{"compound": "CsFe₂F₆", "space_group": "Imma", "method": "r²SCAN+rVV10", "E_form [eV/atom]": -2.75}
{"compound": "Ba₂NiTaO₆", "space_group": "R3̄m", "method": "r2SCAN meta-GGA", "E_form [eV/atom]": -2.75}
{"compound": "C14 TaCo₂", "space_group": "P6₃/mmc", "method": "r2SCAN meta-GGA", "E_form [eV/atom]": -0.10}
{"compound": "TlBeBr₄", "space_group": "P3̄", "method": "r²SCAN+rVV10", "E_form [eV/atom]": -0.90}
{"compound": "V₂PtB₂", "space_group": "Cmmm", "method": "r2SCAN meta-GGA", "E_form [eV/atom]": -0.73}
{"compound": "La₂SnSe₄", "space_group": "I4̄2d", "method": "r²SCAN+rVV10", "E_form [eV/atom]": -1.78}
{"compound": "Na2NiF4", "space_group": "P21/c", "method": "r2SCAN meta-GGA", "E_form [eV/atom]": -2.67}
{"compound": "CeIr5Ge2", "space_group": "Immm", "method": "r2SCAN meta-GGA", "E_form [eV/atom]": -0.48}